With HSE06@PBE, we obtain for HgZn4S3Se2 in Cm (+2% biaxial strain in the (0001) plane) a calculated direct gap Eg,dir of 1.170 eV.

With LDA, we obtain for AlB7N8 in Imm2 a calculated bandgap of 1.8 eV.

Calculations on Co2NBr in P-4m2 (on the lattice of Co2NCl) with r2SCAN yield a Fermi velocity averaged over the Fermi surface of 2.079 10⁵ m/s.

With PBEsol, we obtain for Ca2F3Cl in R3m a G_Hill of 23.62 GPa, an E_Hill of 61.38 GPa, an elastic constant C11 of 99.55 GPa, an elastic constant C12 of 36.90 GPa and an elastic constant C13 of 32.11 GPa.

Calculations on Al4PAs3 in Pmm2 with GFN1-xTB (tight binding) yield a lowest zone-center optical phonon frequency (negative if imaginary) of 57.55 1/cm.

Calculations on HfVTi2O8 in Cmmm (+0.8% uniaxial strain along [100]) with SevenNet-0 (machine-learned potential) yield an average volume per atom of 11 A^3/atom.

Calculations on TiTaCo2Si2 in P2_1/m with PBE yield a mean Ta-site bond distance (CN = 15) of 2.859 angstrom.

Calculations on HfZr2Ni3Al3 in Amm2 (+0.75% biaxial strain in the (001) plane) with PBEsol yield a unit-cell parameter a of 3.466 angstrom, a b-axis lattice constant of 11.90 angstrom, a cell parameter along the c axis of 6.804 angstrom, a crystallographic density Dx of 7.315 g/cm3, an avg. NN distance rNN of 2.553 angstrom and a shortest Al nearest-neighbour distance of 2.429 angstrom.

Calculations on CdZn2In2O6 in R3m (-1.6% biaxial strain in the (11-20) plane) with PBE yield a harmonic mean of the directional hole effective masses of 1.153 m₀.

With LDA, we obtain for GeSi3C4 in Pmm2 (at 1 GPa) a density of states within about 0.2 eV of the Fermi energy of 0.182 states/eV per atom.

With PBE, we obtain for BaCaYTaO6 in F-43m a lowest zone-center optical phonon frequency (negative if imaginary) of -189.3 1/cm and an average high-frequency dielectric constant of 4.551.

Calculations on BiGaSe2Te in Cm with LDA (remark: doubtful: it includes the strain energy of another functional's geometry) yield a heat of formation of -0.3 eV per atom.

With r2SCAN+D3(BJ), we obtain for Sn3NbS5Se3 in P3m1 a heat of formation of -0.4 eV per atom.

Calculations on La2ScIn9 in P-3m1 (+3% biaxial strain in the (0001) plane) with PBEsol yield a unit-cell parameter a of 6.749 angstrom, a cell parameter along the c axis of 7.818 angstrom, a crystallographic density Dx of 7.303 g/cm3, an avg. NN distance rNN of 3.185 angstrom, a shortest In nearest-neighbour distance of 3.143 angstrom and a maximum first-shell bond length around indium of 3.480 angstrom.

With PBE, we obtain for YAlN2 in R3m an average electron effective mass of 0.25 m₀.

Calculations on Hf2SnGeO8 in Cmmm (-0.75% biaxial strain in the (010) plane) with rev-vdW-DF2 yield an average electron effective mass of 0.36 m₀.

With PBE, we obtain for VTaHfC3 in P3m1 a density of states within about 0.2 eV of the Fermi energy of 0.289 states/eV per atom.

Calculations on Mn2SSe in C222 with TPSS yield a highest spin magnetic moment among all atomic sites of 4.094 Bohr magnetons.

With HSE06@PBE, we obtain for Ga5Al3Se8 in P3m1 (+3.38% shear strain between [1-100] and [0001]) a calculated direct gap Eg,dir of 1.945 eV.

With LDA, we obtain for Mn2AsBr in R3m a magnetization M of 0.0 Bohr magnetons per atom.

With PBEsol, we obtain for TiTa5C6 in P-3m1 a density of states within about 0.4 eV of the Fermi energy of 0.308 states/eV per atom.

With EAM (force field), we obtain for Co3Pd5Ni2 in P3m1 (at 7.5 GPa) an average volume per atom of 13 A^3/atom.

Calculations on CsNiSnF7 in Cmcm with PBE+U yield a unit-cell parameter a of 6.488 angstrom, a b-axis lattice constant of 11.71 angstrom and a cell parameter along the c axis of 8.179 angstrom.

With PBE, we obtain for PbHg6S7 in R3m a calculated bandgap of 0.0 eV.